{"compound": "clean Ru(0001) surface", "system": "reaction HfCp(NMe2)3 → C11H22HfN3* + H* (by C-H scission; HfCp(NMe2)3 = (cyclopentadienyl)tris(dimethylamido)hafnium) at a full inhibitor layer of acetic acid (bound by AcOH → C2H3O2* + ½ H2; 7.6 per nm²), less one molecule per cell,, 1.57 nm² cell, gas at 10 Pa", "method": "transition-state theory on optB88-vdW//r²SCAN+rVV10", "remark": "not checked against measurements; a product has no bond to the surface, and might desorb; assumes that the H is carried off; with estimated vibrations", "log10 of the site-normalized net reaction rate in s⁻¹ at 150 °C, with competing channels neglected": -13.2, "log10 of the site-normalized net reaction rate in s⁻¹ at 250 °C, with competing channels neglected": -12.0, "log10 of the site-normalized net reaction rate in s⁻¹ at 350 °C, with competing channels neglected": -11.2}
{"compound": "free-standing Hf0.5Zr0.5O2 slab (parent phase: polar orthorhombic Pca21, orientation: (110), cation layers: 8)", "system": "polar axis c, Hf and Zr in alternate planes, with 1 × (O replaced by 2 F) on each face per 37 Å² cell", "method": "r²SCAN+rVV10", "remark": "not checked against measurements", "specific surface energy (mean of both faces, relative to the crystal and free HF and H2O at 0 K) [J/m²]": 0.56, "total energy referenced to the monoclinic (P21/c) bulk crystal and isolated HF and H2O at T = 0 K [meV per cation]": 201.0, "relative energy of the parent bulk polymorph, referenced to bulk monoclinic P21/c [meV per cation]": 39.3, "ΔE_rxn per O exchanged for 2 F (clean-slab reference, HF consumed, H2O formed, negative if favored) [eV]": -3.217, "absolute difference in E_vac between the top and bottom surfaces [eV]": 0.00, "ionisation energy minus that of the adsorbate-free film (taken from the bulk valence band edge, mean of both sides) [eV]": 2.16}
{"compound": "interstitial O in a-InGaZnO4 at a reduced density of 4.75 g/cm³", "system": "at a site where it rests at charge 0 as a peroxide ion, with O bonded to Ga at 1.84 Å, and O bonded to Zn at 1.90 Å, In at 2.18 Å", "method": "HISS", "remark": "a learned potential made the glass; not checked against measurements, and a related check on crystals missed; a single hole may be bound too weakly; one site in one model", "(−1/0) level's depth below the conduction band minimum [eV]": 0.76, "(−2/−1) level's depth below the conduction band minimum [eV]": 1.61, "(−1/0) level relative to the valence band maximum [eV]": 2.69, "(−2/−1) level relative to the valence band maximum [eV]": 1.84}
{"compound": "SiBrCH3 surface species on a NbSi2(10-12) slab with silicon termination", "method": "r²SCAN+rVV10//rev-vdW-DF2", "remark": "the same calculation in rev-vdW-DF2 missed its lab check", "ΔE_f [CH4(g)/SiH4(g)/HBr(g)/H2(g) reference] [eV]": -1.33}